{"compound": "trigonal In3Cu4Co", "space_group": "P3m1", "method": "DFT-PBEsol", "lattice constant a [Å]": 2.932, "lattice constant c [Å]": 17.15, "density [g/cm³]": 8.551, "mean distance to the nearest neighbour [Å]": 2.581}
{"compound": "orthorhombic Sn2Ge3Se5", "space_group": "Immm", "system": "(001) plane strained biaxially by -1.5%", "method": "DFT-r2SCAN", "volume [Å³ per atom]": 23.7}
{"compound": "monoclinic Cd6S2SeTe3", "space_group": "Cm", "method": "PET-OMAD-S+D3(BJ) (machine-learned potential)", "lowest optical phonon at the zone centre (negative if imaginary) [cm⁻¹]": 22.68}
{"compound": "orthorhombic AlBa2P2", "space_group": "Cmc2_1", "system": "in the unit cell of Ba2InP2", "method": "DFT-r2SCAN", "mean distance to the nearest neighbour [Å]": 2.748, "mean distance from the Al site to its 3 nearest neighbours [Å]": 2.425}
{"compound": "Sc2AlCo3", "space_group": "R-3m", "method": "SevenNet-l3i5 (machine-learned potential)", "formation energy [eV per atom]": -0.46}
{"compound": "monoclinic C2H9N4O4P", "space_group": "Cc", "method": "r2SCAN+rVV10", "remark": "doubtful", "hole mass (harmonic mean over directions) [m_e]": 5.029}
{"compound": "TaCoPtAl", "space_group": "F-43m", "method": "EAM (force field)", "lowest optical phonon at the zone centre (negative if imaginary) [cm⁻¹]": 115.9}
{"compound": "2H-niobium(IV) sulfide", "space_group": "P6_3/mmc", "method": "GFN1-xTB (tight binding)", "remark": "doubtful: it relaxed to a cell whose proportions differ from the given one's by over 8%", "density of states within about 0.2 eV of the Fermi level [states/eV per atom]": 1.454, "energy relative to the R3m structure [meV/atom]": 8.65}
{"compound": "cubic AlLaF6", "space_group": "Fm-3m", "system": "+2% axial strain along [110] at fixed cross-section", "method": "DFT-PBEsol", "energy relative to the unstrained cell [meV/atom]": 2.797, "uniaxial stress, positive in tension [GPa]": 2.525}
{"compound": "rhombohedral Pb3Cd2S3Se2", "space_group": "R-3m", "method": "PET-OMat-S (machine-learned potential)", "elastic constant C44 [GPa]": 23.65, "Poisson's ratio (Hill average)": 0.339, "longitudinal speed of sound in a polycrystal [km/s]": 3.392, "transverse speed of sound in a polycrystal [km/s]": 1.676, "elastic Debye temperature [K]": 190.0}
{"compound": "La2YScO6", "space_group": "P-6m2", "system": "-2% uniaxial strain along [0001]", "method": "DFT-HSE06", "calculated smallest direct gap [eV]": 3.036, "energy relative to the unstrained cell [meV/atom]": 8.404, "uniaxial stress, positive in tension [GPa]": -6.770}
{"compound": "monoclinic RuY2LiO6", "space_group": "C2/m", "system": "at p = 20 GPa", "method": "DFT-PBEsol", "largest spin moment on one atom [μB]": 1.836}
{"compound": "orthorhombic Pt7Mn", "space_group": "Cmmm", "system": "(001) plane strained biaxially by +0.75%", "method": "DFT-r2SCAN", "magnetic moment [μB per atom]": 0.65}
{"compound": "rhombohedral TaCsH6", "space_group": "R-3", "method": "PET-MAD-S 1.6 (machine-learned potential)", "remark": "doubtful", "shear modulus (Hill average) [GPa]": 9.94, "Young's modulus (Hill average) [GPa]": 21.42, "elastic constant C11 [GPa]": 20.60, "elastic constant C12 [GPa]": -0.31, "elastic constant C13 [GPa]": 4.85, "elastic constant C33 [GPa]": 16.11}
{"compound": "hexagonal neptunium(III) iodide (NpI3)", "space_group": "P6_3/m", "method": "DFT-HSE06", "calculated band gap [eV]": 2.91}
{"compound": "cubic In4CdAl3La4Mg4", "space_group": "P-43m", "method": "r2SCAN+SOC", "density of states within about 0.4 eV of the Fermi level [states/eV per atom]": 0.472}
{"compound": "orthorhombic PtV2Ta6", "space_group": "Immm", "method": "PET-OMAD-S (machine-learned potential)", "lowest optical phonon at the zone centre (negative if imaginary) [cm⁻¹]": 67.31}
{"compound": "trigonal Bi2Zn2TlRb", "space_group": "P-3m1", "method": "PET-OMat-S (machine-learned potential)", "lowest optical phonon at the zone centre (negative if imaginary) [cm⁻¹]": 34.97}
{"compound": "cubic Cu4CoNb", "space_group": "F-43m", "system": "(001) plane strained biaxially by +3%", "method": "DFT-r2SCAN", "density [g/cm³]": 8.856, "mean distance to the nearest neighbour [Å]": 2.467, "shortest distance from Nb to its first shell of neighbours [Å]": 2.731, "longest distance from Nb to its first shell of neighbours [Å]": 2.915, "strain normal to the (001) plane [%]": -2.477}
{"compound": "Ga3AlO6", "space_group": "Cmc21", "method": "DFT-r2SCAN", "volume [Å³ per atom]": 10.5}
{"compound": "half-Heusler TiPtGe", "space_group": "F-43m", "system": "+1.2% biaxial strain in the (110) plane", "method": "MS2", "remark": "doubtful", "electron effective mass [electron masses]": 0.57}
{"compound": "hexagonal Bi5Ta3In", "space_group": "P6/mmm", "method": "DFT-HSE06", "calculated band gap [eV]": 0.00}
{"compound": "trigonal Ag2CaS2", "space_group": "P-3m1", "system": "at p = 20 GPa", "method": "DFT (LDA)", "electron effective mass [electron masses]": 0.18}
{"compound": "ε-titanium(II) oxide", "system": "+1.5% (0001) biaxial strain, out-of-plane dimension fixed", "method": "HSE03", "calculated band gap [eV]": 0.00}
{"compound": "tetragonal CrKCs2BrCl5", "space_group": "I4mm", "method": "DFT-PBEsol", "electron effective mass [electron masses]": 1.09}
{"compound": "FeMn", "space_group": "Pmma", "method": "PBEsol+DMFT", "largest lasting moment of a d shell in the paramagnet [μB]": 0.305, "largest instantaneous moment of a d shell [μB]": 2.051, "mass enhancement of the quasiparticles": 1.483}
{"compound": "cubic Ir4MnSc", "space_group": "F-43m", "system": "in the unit cell of ScMnNi4", "method": "rMS-RPBEl", "density of states within about 0.2 eV of the Fermi level [states/eV per atom]": 0.746, "spin polarisation near the Fermi level [%]": 7.60, "largest spin moment on one atom [μB]": 3.816}
{"compound": "orthorhombic PbSnZn2As4", "space_group": "Ama2", "method": "SevenNet-0 (machine-learned potential)", "formation energy [eV per atom]": -0.10}
{"compound": "hexagonal PbCuNd", "space_group": "P6_3/mmc", "method": "SevenNet-0 (machine-learned potential)", "remark": "not the ground state", "bulk modulus [GPa]": 62}
{"compound": "orthorhombic Mn4Sr2Si3Ge", "space_group": "Amm2", "method": "DFT-r2SCAN", "density of states within about 0.2 eV of the Fermi level [states/eV per atom]": 0.437, "spin polarisation near the Fermi level [%]": -31.80, "largest spin moment on one atom [μB]": 2.444}
{"compound": "trigonal Ga2Au2Co", "space_group": "P3m1", "method": "r2SCAN+SOC", "density of states within about 0.2 eV of the Fermi level [states/eV per atom]": 0.465, "largest spin moment on one atom [μB]": 1.617, "largest orbital moment on one atom, in size [μB]": 0.068}
{"compound": "trigonal MgCaTeSO8", "space_group": "P3m1", "method": "DFT-PBEsol", "calculated band gap [eV]": 2.51}